First-principles data

[r2SCAN] cubic CdIn2S4: crystal density = 4.80 g/cm^3, formation energy ΔE_cp relative to the most competing phases = -35 meV per atom, cohesive energy of the solid = 3.34 eV/atom; vs observed: density = 4.85 g/cm³ (cadmoindite, given as specific gravity)
[r²SCAN+rVV10] Sn3(BO3)2 (space group R-3c): crystal density = 4.96 g/cm^3, formation energy ΔE_cp relative to the most competing phases = 201 meV per atom, cohesive energy of the solid = 5.43 eV/atom
[PBEsol] Mo2TcH (space group P-3m1): crystal density = 10.29 g/cm^3, total density of states (TDOS) at E_F = 0.48 per eV per atom
[r2SCAN] RaAuSi (space group P-6m2): crystal density = 8.71 g/cm^3, formation energy ΔE_cp relative to the most competing phases = 53 meV per atom, cohesive energy of the solid = 3.73 eV/atom, total density of states (TDOS) at E_F = 0.75 per eV per atom
[r2SCAN] NiAl2 (space group Fm-3m): crystal density = 4.18 g/cm^3, formation energy ΔE_cp relative to the most competing phases = 89 meV per atom, cohesive energy of the solid = 4.39 eV/atom, total density of states (TDOS) at E_F = 0.42 per eV per atom
[r2SCAN] CaZn(SeCN)4 (space group I-4): crystal density = 2.75 g/cm^3, formation energy ΔE_cp relative to the most competing phases = 347 meV per atom, cohesive energy of the solid = 4.63 eV/atom
[r²SCAN+rVV10] ThP2S6 (space group P4_2/m): crystal density = 3.43 g/cm^3, formation energy ΔE_cp relative to the most competing phases = -29 meV per atom, cohesive energy of the solid = 4.53 eV/atom
[r2SCAN] LaSb2 (space group Cmcm): crystal density = 7.04 g/cm^3, formation energy ΔE_cp relative to the most competing phases = 41 meV per atom, cohesive energy of the solid = 4.00 eV/atom, total density of states (TDOS) at E_F = 0.44 per eV per atom
[r2SCAN] TiFe (space group Pm-3m): crystal density = 6.79 g/cm^3, cohesive energy of the solid = 4.90 eV/atom, total density of states (TDOS) at E_F = 0.187 per eV per atom; vs observed: density = 6.5 g/cm³ (CsCl type)
[r2SCAN] Pt2CuZn (space group P4/mmm): crystal density = 15.60 g/cm^3, formation energy ΔE_cp relative to the most competing phases = 1 meV per atom, cohesive energy of the solid = 4.58 eV/atom, total density of states (TDOS) at E_F = 0.36 per eV per atom
[r²SCAN+rVV10] SmOI (space group P4/nmm): crystal density = 6.60 g/cm^3, formation energy ΔE_cp relative to the most competing phases = -205 meV per atom
[r2SCAN] Ag2SnTeI2 (space group R3m): crystal density = 5.70 g/cm^3, formation energy ΔE_cp relative to the most competing phases = 48 meV per atom, cohesive energy of the solid = 2.57 eV/atom